Simulation summary

crystal & space group & case & method & remark & result \\
\hline
tetragonal GaAl₄N₂P₃ & I-4m2 & +1% axial strain in the [001] direction & hybrid DFT (HSE06) & - & computed smallest direct gap 0.542 eV; energy relative to the unstrained cell 0.481 meV/atom; uniaxial stress, positive in tension 0.944 GPa \\
B2 WMo & Pm-3m & +2% biaxial strain in the (001) plane & SevenNet-0 (machine-learned potential) & without LO-TO splitting & highest zone-center phonon 97 cm-1 \\
monoclinic Cu₂CdSiTe₄ & C2 & - & B3PW91 & - & median energy of the optical transitions 4.916 eV \\
monoclinic Cu₂HgZrS₂Te₂ & C2 & -1.5% axial strain in the [001] direction & hybrid DFT (HSE06) & - & lattice constant a 13.19 Å; lattice constant b 5.941 Å; lattice constant c 5.831 Å; density 5.959 g/cm³; mean distance to the nearest neighbour 2.456 Å; shortest distance from S to its first shell of neighbours 2.327 Å \\
In3Ga2As3Sb2 & Imm2 & - & TM & - & formation energy -0.11 eV/atom \\
trigonal LaPtAlO₆ (lanthanum platinum aluminum oxide) & P312 & -3% (10-10) biaxial strain & DFT (r2SCAN) & - & density of states within about 0.2 eV of the Fermi level 0.858 states/eV per atom; energy relative to the unstrained cell 16.05 meV/atom; mean in-plane stress, positive in tension -6.478 GPa \\
hexagonal SmAgPb intermetallic & P6₃mc & - & DFT-PBEsol & - & largest spin moment on one atom 5.629 μB \\
trigonal PbGe₁₄Si & P3m1 & pressure: 3 GPa & optB88-vdW & - & density of states within about 0.4 eV of the Fermi level 0.119 states/eV per atom \\
monoclinic Sr₂RuFeO₆ (strontium ruthenium iron oxide) & C2/m & uniaxial strain ∥ [100]: +1%, transverse dimensions constant & PBEsol+DMFT & - & largest lasting moment of a d shell in the paramagnet 4.608 μB; largest instantaneous moment of a d shell 4.646 μB \\
SnHg3S4 & P-43m & +2% biaxial strain in the (001) plane, other dimensions held & DFT (LDA) & doubtful & hole mass (harmonic mean over directions) 0.999 m_e \\
tetragonal AuGaS₂ (gold gallium sulfide) & I-42d & - & PBEsol+D3(BJ) & doubtful: it includes the strain energy of another functional's geometry & formation energy -0.41 eV/atom \\
rhombohedral HgAl₄P₄Te & R3m & - & MACE-MPA-0 (machine-learned potential) & - & bulk modulus 80 GPa \\